Calculated properties

r2SCAN+D3(BJ) run on (110)-oriented Al3Ag7 surface (Pmm2), film thickness 4.7 Å finished: work function Φ = 4.40 eV
PBEsol+SOC run on TaNb2Co9 (R-3m), (0001) surface, 6.2 Å film finished: work function Φ = 4.88 eV
DFT (PBEsol) run on Mg4Ga2N (I41/amd), (110) surface, 4.5 Å film finished: work function Φ = 3.83 eV
DFT (PBEsol) run on (111)-oriented SrBa surface (Fd-3m), film thickness 11.0 Å finished: work function Φ = 2.53 eV
optB88-vdW run on (101)-oriented PtTe surface (P4_2/mmc), film thickness 6.8 Å finished: work function Φ = 5.12 eV
DFT (PBEsol) run on (110)-oriented Y2Mg surface (P4/mmm), film thickness 10.3 Å finished: work function Φ = 3.29 eV
r2SCAN meta-GGA run on vanadium (V), (111) surface slab, thickness ≈ 8 Å, Ta substituted for the outermost V finished: work function Φ = 3.16 eV
DFT-LDA run on (100)-oriented Al2Au2Zr surface (P4/nmm), film thickness 8.1 Å finished: work function Φ = 4.72 eV
r2SCAN meta-GGA run on (110)-oriented In5TiZr4 surface (P4/mmm), film thickness 6.5 Å finished: work function Φ = 3.95 eV
vdW-DF3-opt1 run on (001)-oriented Ni4HfP2 surface (P4_2/mnm), film thickness 8.8 Å finished: work function Φ = 4.78 eV
r2SCAN+SOC run on (110)-oriented W4Nb surface (C2/m), film thickness 4.2 Å finished: work function Φ = 4.51 eV
r2SCAN+rVV10 run on strontium (Sr) (Im-3m), (111) slab, film thickness 13.5 Å finished: work function Φ = 2.56 eV; vs lab value: Sr (Fm-3m): work function = 2.7 eV (photoelectric)
r2SCAN meta-GGA run on (110)-oriented AgAuMg2 surface (Fm-3m), film thickness 4.6 Å finished: work function Φ = 3.82 eV
r2SCAN meta-GGA run on LaCa4Se5, (001) surface slab, around 15 Å thick, {100} surface in the parent cubic setting, substitutional Zn on the outermost Ca sites (remark: doubtful) finished: work function Φ = 5.19 eV
optB88-vdW run on Ni2ZrSi, (10-10) surface slab, thickness: approx. 10 Å, indexing: ordered cell finished: work function Φ = 3.82 eV
DFT (PBEsol) run on (110)-oriented Al5Ti4 surface (I4/mmm), film thickness 18.3 Å finished: work function Φ = 4.44 eV
r2SCAN meta-GGA run on (110)-oriented AlZnIr2 surface (Fm-3m), film thickness 12.7 Å finished: work function Φ = 5.03 eV
r2SCAN+SOC run on (110)-oriented BiSnAu surface (F-43m), film thickness 9.7 Å (remark: doubtful: the k-mesh, or the interpolation on it, may be too coarse) finished: work function Φ = 4.24 eV
r2SCAN meta-GGA run on Y3Te2Se (I4/mmm), (110) surface, 8.9 Å film finished: work function Φ = 2.59 eV
r2SCAN meta-GGA run on (100)-oriented AlZr2Si2 surface (Immm), film thickness 7.7 Å finished: work function Φ = 4.21 eV
r2SCAN meta-GGA run on Nb3CrAl2C2 (P3m1), (11-20) surface, 6.1 Å film (remark: doubtful) finished: work function Φ = 3.66 eV
DFT (PBEsol) run on (001)-oriented Pd2Mo3N surface (P4_132), film thickness 5.1 Å finished: work function Φ = 4.51 eV
rMS-RPBEl run on Ta3W2C5 (Immm), (010) surface, 8.8 Å film finished: work function Φ = 3.66 eV
vdW-DF3-opt1 run on (010)-oriented Al3NiRh2Zr2Hf surface (Amm2), film thickness 12.1 Å finished: work function Φ = 4.02 eV